compound, space group, case, theory, remark, result
Hf3ZrTi2Au3Cu3, Cmm2, +1.2% uniaxial strain along [001], r2SCAN+SOC, -, DOS near E_F (about ±0.4 eV) 0.504 states/eV per atom
Cu10CoNi, I4/mmm, -, DFT-PBEsol, -, DOS near E_F (about ±0.4 eV) 0.615 states/eV per atom; DOS spin polarization near E_F -46.74 %; Voigt–Reuss–Hill shear modulus 61.64 GPa; Young's modulus (Voigt–Reuss–Hill average) 165.7 GPa; second-order elastic constant C11 219.4 GPa; second-order elastic constant C12 154.9 GPa
PbBrI, P21/m, -1% biaxial strain in the (100) plane, r2SCAN+rVV10, -, longest Pb bond length in the first coordination shell 3.222 Å; strain component in the direction normal to (100) 1.079 %
Al7P2Sb5, R3m, -, DFT-PBEsol, doubtful: the gap is so narrow that the bands may be inverted, m_h* (harmonic average over directions) 0.227 m_e
ZrGa₂Ge, "P4/mmm, no. 123", -, MS-B86bl, -, volume 17.5 Å³ per atom
Y₂PtCuAl₄, "Amm2, no. 38", in the Sc₂PtCuAl₄ lattice, DFT-r2SCAN, -, resistivity ρ at 300 K 20.3 μΩ-cm
Ti₂TaAl₅, "I4/mmm, no. 139", -, DFT-HSE06, doubtful: it includes the strain energy of another functional's geometry, formation energy from the elements -0.40 eV atom⁻¹
CuV2O4, Fd-3m, -, PET-OMat-S (machine-learned potential), not the ground state, lowest ω_opt(Γ) (< 0 if imaginary) -169.2 cm-1
Ti2GeSi3, P4/mmm, -, SCAN, -, DOS near E_F (about ±0.4 eV) 0.716 states/eV per atom
Mg₄GeS₅, "I4, no. 79", -, DFT-PBEsol, without LO-TO splitting, highest-frequency Γ mode without LO–TO splitting 290 cm-1
Ni3Sn-type La₃Al, "P6₃/mmc, no. 194", -, DFT-HSE06, -, DOS near E_F (about ±0.2 eV) 0.957 states/eV per atom
TiRhPt, P63/mmc, -, DFT-r2SCAN, -, phonon-induced electrical resistivity parallel to the basal plane at room temperature 58.36 μΩ-cm; c-axis electron-phonon resistivity at room temperature 30.23 μΩ-cm; e-ph coupling constant 0.507; mean free path l_e of conduction electrons at room temperature 3.787 nm